Computed values

| Formula | Case | Method | Remark | Result |
|---|---|---|---|---|
| amorphous SiO$_2$ film surface with an areal OH density of 4.1/nm² | (benzene)(1,3-cyclohexadiene)ruthenium adsorbed, 1.45 nm² slab cell, gas phase at 10 Pa | transition-state theory on rev-vdW-DF2//r²SCAN+rVV10 | not checked against measurements; one patch of a glass that a learned potential made; the slab has a lower form | log10(equilibrium coverage) of the molecularly adsorbed species at 250 °C, as a fraction of sites and with reactions neglected -5.7 |
| a shorted capacitor of wurtzite Al0.67Sc0.33N (0001) between Al(111) electrodes | 8 cation planes thick, ordered alloy with zigzag chains of the rarer cation, fcc Al strained to fit the film, abrupt single-domain model, with 1/3 N added for each outermost cation at its top interface, polarized away from the top interface | RPBE on r²SCAN+rVV10 geometries | not checked against measurements; an electrode reconstructed | out-of-plane electric field E$_{film}$ (negative if opposed to the polarization P) 1.5 MV/cm |
| a-In–Ga–Zn–O with cation ratio In:Ga:Zn = 4:1:1 | O atom (neighbours Ga at 1.88 Å (which has 5 O), In at 2.09 Å (4 O), In at 2.11 Å (6 O); 3.06 Å from the defect) at an O vacancy (charge +1; the missing O was bonded to 3 In and 1 Zn; nearest metals In at 2.2 Å, In at 2.3 Å, Zn at 2.6 Å, In at 2.6 Å and Ga at 3.3 Å) | r2SCAN meta-GGA | not checked against measurements; a learned potential made the glass; it may ionize in a larger cell; this form is never the stable one in HSE06 | contact hyperfine parameter for O-17 -49.5 MHz; smallest-magnitude principal component of the oxygen-17 hyperfine interaction -42.7 MHz; principal ¹⁷O HFCC (middle in magnitude) -43.2 MHz; ¹⁷O hyperfine principal value (largest in magnitude) -62.7 MHz |
| a-In–Ga–Zn–O with cation ratio In:Ga:Zn = 2:1:2 | O atom (bonded to 2 In and 1 Zn; to 2 In and 2 Zn without the defect; 2.97 Å from the defect) at interstitial H (charge -1; as a hydroxyl; nearest metals Zn at 2.5 Å, In at 2.7 Å, Ga at 2.7 Å, Ga at 2.9 Å and Ga at 3.0 Å) | LAK on r²SCAN geometries | such values missed their lab check; a learned potential made the glass; it may ionize in a larger cell; metals trap two of the electrons, and in HSE06 such forms are almost never as stable as charge +1; includes a lasting rearrangement of the glass | C_Q(¹⁷O) 3.76 MHz |
| splitting of chemisorbed Si$_2$H$_6$ into adsorbed SiH$_3$SiH$_2$ and a hydrogen adatom on Si-terminated Mo$_3$Si(110) | - | harmonic transition-state theory on rev-vdW-DF2 | this method missed its lab check on barriers; an adsorbate has partly split; the barrier may be too low, as DFT didn't follow the whole path | 200 °C forward rate constant, log10(k/s⁻¹) 11.1; 300 °C forward rate constant, log10(k/s⁻¹) 11.6; 400 °C forward rate constant, log10(k/s⁻¹) 12.0; log₁₀(k_−1/s⁻¹), reverse step, per site with θ = 1 for each reacting adsorbate, T = 300 °C 8.3 |
| c-silicon | substitutional platinum dopant neighboring an interstitial carbon atom, charge -1, spin 1/2, about Cs symmetry, nucleus: Pt with 5 Si at 2.35 to 2.51 Å, part of the defect, 3.47 Å from the atom with the most spin | DD-PBE0 on HSE06 geometries | transition-metal guests' couplings missed their lab check | isotropic hfcc for ¹⁹⁵Pt -19.7 MHz; b(¹⁹⁵Pt) (A$_∥$ = a$_{iso}$ + 2b) 10.8 MHz |
| Sb-doped 4H-SiC (P6₃mc, 1.3×10²¹ cm⁻³, 2.78% of C sites substituted) | periodic supercell, dopant charge state q = 0, h site next to 4 Si, undoped r2SCAN cell parameters, site point group 3m, SOC not included | LAK on r²SCAN geometries | not checked against measurements; another form is close in energy, and other methods may prefer it | doping-induced conduction band edge shift (aligned at the host cores) -0.249 eV; Bloch spectral weight of the CB edge 90 %; Sb contribution to the conduction band minimum 5.6 % |
| gas-phase reaction Al(acac)Cl2 → Al(CH3C(O)CHC(CH2)O)Cl2 + H | acac: acetylacetonate | r²SCAN-D4//PBE0-D3(BJ) | not checked against measurements | reaction enthalpy Δ$_r$H at T = 298 K 370.0 kJ mol⁻¹ |
| gaseous Ti(NEtMe) | name: (ethylmethylamido)titanium | binary-encounter-Bethe (BEB) theory on Hartree-Fock orbitals with an ωB97M-V threshold | not checked against measurements; Hartree-Fock's electronic state may differ from DFT's; a ground state's spin is unsure | total ionization cross section at an incident electron energy of 8 eV 0.984 Å²; total ionization cross section at an incident electron energy of 10 eV 1.91 Å²; total ionization cross section at an incident electron energy of 12 eV 2.87 Å²; total ionization cross section at an incident electron energy of 15 eV 4.46 Å²; total ionization cross section at an incident electron energy of 20 eV 7.49 Å²; total ionization cross section at an incident electron energy of 30 eV 11.6 Å² |
| gas-phase dissociation As(vinyl)⁺ → As + C2H3⁺ | - | ωB97M-V//ωB97X-D3(BJ) | not checked against measurements | dissociation energy D_0 3.14 eV |
| gas-phase reaction SnCl2(OH)2 → SnCl(OH)2 + Cl | - | r²SCAN-D4//PBE0-D3(BJ) | - | bond dissociation enthalpy (BDE) at 298 K 349.0 kJ mol⁻¹ |
| pristine Cu(111) | full inhibitor layer of octylphosphonic acid (bound by OctPO3H2 → PC8H18O3* + ½ H2), surface cell area 1.48 nm², 5.4 molecules nm⁻² | RPBE//r²SCAN+rVV10 | r2SCAN+rVV10 missed its lab check on layers' densities and losses | reaction energy per molecule, averaged over the layer 0.99 eV; reaction energy for re-adsorption of the most weakly bound molecule 3.51 eV |
| wurtzite AlN with Lu on 16.7% of the cation sites | (0001) film at -2% biaxial strain, one quasi-random Al40Lu8N48 cell | DFT-LDA | the same calculation in r2SCAN+rVV10 missed its lab check | ε$_∞$ perpendicular to c 4.97; extraordinary component of the high-frequency dielectric tensor, E ∥ c 5.17 |
| isolated system of one neutral ruthenium atom and one neutral thallium atom | collision: head-on, energy: CM frame, electronic state: lowest found | scalar-relativistic r²SCAN | not checked against measurements | r$_{min}$ at 300 eV 0.991 angstrom; r$_{min}$ at 1000 eV 0.747 angstrom; r$_{min}$ at 3000 eV 0.548 angstrom |
| model native oxide of W: a-WO$_3$, 4.1 OH nm⁻² | reaction O-H* + MoOCl4 → O-MoOCl3* + HCl, 1.46 nm² slab cell, gas phase at 10 Pa | transition-state theory on optB88-vdW//r²SCAN+rVV10 | r2SCAN+rVV10 missed its lab check on sticking probabilities; a lower path may exist; one patch of a glass that a learned potential made; the saddle may be that of another motion | log10 of the net rate per site in s⁻¹ at 150 °C, ignoring competing reactions 2.5; log10 of the net rate per site in s⁻¹ at 250 °C, ignoring competing reactions 2.1; log10 of the net rate per site in s⁻¹ at 350 °C, ignoring competing reactions 1.7; log10 of the net rate per site in s⁻¹ at 450 °C, ignoring competing reactions 1.5 |
| wurtzite AlN co-doped with Ca (12.5% of cation sites) and Ti (12.5% of cation sites) | cell and ions relaxed to zero stress, one Al$_{36}$Ca$_6$Ti$_6$N$_{48}$ SQS cell, single ferroelectric domain | DFT-LDA | the same calculation in r2SCAN+rVV10 missed its lab check | piezoelectric tensor component d$_{33}$ 11.9 pm/V; piezoelectric tensor component d$_{31}$ -4.6 pm/V; piezoelectric tensor component d$_{15}$ -3.6 pm/V; piezoelectric strain coefficient d33,f of a laterally clamped film, along c 7.48 pm/V |